First-principles data

HfZrTi2Si4 in Pmmm (at 20 GPa) was studied in WC, where its calculated band gap equals 0.0 eV.
NaAg3Cl4 in P-43m was studied in DFT-PBE, where its hole mass (harmonic mean over directions) equals 1.213 m_e, its shear modulus (Hill average) equals 3.00 GPa, its Young's modulus (Hill average) equals 8.67 GPa, its elastic constant C11 equals 27.78 GPa and its elastic constant C12 equals 24.81 GPa.
NiMn in R-3m, rhombohedral (ε_biax = +1.5% in the (0001) plane) was studied in MACE-MPA-0 (machine-learned potential), where its energy relative to the unstrained cell equals 2.605 meV/atom and its mean in-plane stress, positive in tension equals 2.317 GPa.
OsFe3B4 in Pm (+2% biaxial strain in the (001) plane) was studied in DFT-PBE, where its lattice constant a equals 4.183 Å, its lattice constant b equals 3.016 Å, its lattice constant c equals 5.545 Å, its density equals 9.521 g/cm³, its mean distance to the nearest neighbour equals 1.992 Å and its shortest distance from Os to its first shell of neighbours equals 2.213 Å.
Within HSEsol, GeTiO4 in P312, trigonal (ε_biax = -1% in the (0001) plane) is found to have a calculated smallest direct gap of 5.797 eV.
Within DFT-PBEsol, WGe2 (tungsten digermanide) in I4/mmm, tetragonal (under an applied pressure of 1.5 GPa) is found to have a change in volume of -0.767 %.
Within DFT-PBE, HfZrN2 in P-3m1 (P-3m1 order with 25% unlike pairs) is found to have a volume of 12 Å³/atom.
Within rev-vdW-DF2, Sn4SSeTe2 in P2/m (+3% biaxial strain in the (001) plane) is found to have a volume of 31 Å³/atom.